compound  space group  case  method  remark  result
Mo(PhEt)2 adsorbed on Mo(110) precovered with 4.6 NH per nm²  -  1.75 nm² cell, PhEt: ethylbenzene  r2SCAN+rVV10//rev-vdW-DF2  the same calculation in rev-vdW-DF2 missed its lab check on clean surfaces  chemisorption or physisorption energy (negative if bound) -1.56 eV; change in adsorbate binding energy from the clean surface (positive = weakened, negative = strengthened) 0.96 eV
polar-face SiO2/4H-SiC structure with one O atom near the interface replaced by N  -  depth 0.9 Å from interface 1 into amorphous SiO2, 4H-SiC Si face (0001), site bonded to 2 Si  HISS  one site in one model; its rebonding leaves an atom further out short of a bond; not converged with the cell's size; the same calculation in HSE06 missed its lab check  defect effective U parameter centered on charge state +1 0.30 eV
clean InN(0001)-(2×2) with In adatoms  -  neutral P atom on N's site, surface cell area 1.30 nm²  r2SCAN+rVV10  -  average bond length between a P atom in the sixth atomic layer and its host neighbors 2.44 Å
amorphous In-Zn oxide (In:Zn = 1:1)  -  In atom (bonded to 4 O; 3.60 Å from the defect) at interstitial H (charge -1; as a hydroxyl; nearest metals Zn at 2.6 Å, Zn at 2.6 Å, In at 2.7 Å, In at 2.7 Å and Zn at 3.0 Å)  LAK on r2SCAN geometries  such values missed their lab check, which had only other elements; a learned potential made the glass; it may ionize in a larger cell; metals trap two of the electrons, and in HSE06 such forms are almost never as stable as charge +1; includes a lasting rearrangement of the glass  C_Q (e²qQ/h) of ¹¹⁵In 322 MHz
an O vacancy with added S near the interface of amorphous SiO2 on amorphous InGaZnO4  -  0.3 Å into the amorphous SiO2 from interface 1  TASK  one site in one model; shallow levels aren't counted; the passivant doesn't stay bonded at the defect; includes a wider rearrangement of the stack; a charge that is stable in HSE06 wasn't tried in r2SCAN; its depth differs with its charge  stable charge state at the a-InGaZnO4 VBM 4 e; stable charge q with the Fermi energy at the amorphous InGaZnO4 conduction-band edge 0.00 e
gas-phase dissociative ionization e⁻ + SiCl3(hfac) → SiCl3⁺ + hfac + 2 e⁻  -  hfac: hexafluoroacetylacetonato  ωB97M-V//ωB97X-D3(BJ)  not checked against measurements  0 K thermochemical limit for the reaction 12.05 eV
wurtzite AlN  P63mc, no. 186  Cd substituting for Al (Cd_Al), charge 0, spin 1/2, about C3v symmetry, nucleus: Al with 4 N at 1.87 to 1.90 Å, 1.9 Å from the atom with the most spin, mean of 3 alike  DFT-HSE06  the isotropic part lacks core polarization  isotropic hyperfine parameter a for ²⁷Al -22.3 MHz; axial part b of the aluminum-27 hyperfine interaction (A∥ = A_iso + 2b) 0.75 MHz
pristine (010) facet of Pnma NiSi (smallest lattice constant b)  -  Cl atom (bonded to Ge) of intact adsorbed GeCl4, 0.89 nm⁻² coverage  PBEsol ΔSCF on r2SCAN+rVV10 geometries  its lab check passed, but had no case like this; the thin slab distorts; the surface is metastable, as it has a lower form; partly dissociated, with a bond stretched by over 18%; at best metastable, as a reacted form is lower; a charge-transfer final state, so the main line may lie higher  Cl 2p3/2 BE (vs. EF, one-point calibration to experiment) 198.64 eV
third transition state in the aqueous cleavage of the Si-O bond of Si(OH)3-OH by water (helped by H2SO4)  -  3 further explicit waters, etchant at 1 mol/L, its parts already together, associative path; at this point: Si-O breaks  ωB97M-V/SMD//B3LYP-D4  -  Wiberg bond order (WBO) of the silicon–oxygen bond to the leaving group 0.22; intrinsic atomic orbital (IAO) charge on the Si center 1.91 e; IAO charge q(O) of the leaving atom -0.74 e
GaN (wurtzite), Be content 25% and Zr content 25% of cation sites  -  zero stress, one Ga24Be12Zr12N48 special quasirandom structure (SQS)  DFT-r2SCAN  not checked against measurements  static dielectric constant perpendicular to c at fixed strain 13.08; κ33 (static, fixed strain) 19.51
gaseous ZrMe2  -  name: dimethylzirconium  binary-encounter-Bethe (BEB) theory on G0W0 levels//ωB97X-D3(BJ)  not checked against measurements; a ground state's spin is unsure  electron-impact ionization rate constant (Maxwellian EEDF, Te = 2 eV) 1.9e-15 m³/s; electron-impact ionization rate constant (Maxwellian EEDF, Te = 3 eV) 8.6e-15 m³/s; electron-impact ionization rate constant (Maxwellian EEDF, Te = 5 eV) 3.5e-14 m³/s; electron-impact ionization rate constant (Maxwellian EEDF, Te = 10 eV) 1.3e-13 m³/s
4H-SiC(0001), with one OH on each top Si atom  -  band of the Si-O stretch of OH bonded to Si (the higher in wavenumber of 2 such; one mode per cell), 1.0 nm² cell  DFT-PBEsol  not checked against measurements; an idealized termination; rough, from few k-points  sum of the two in-plane components of the infrared intensity per cell 42 km/mol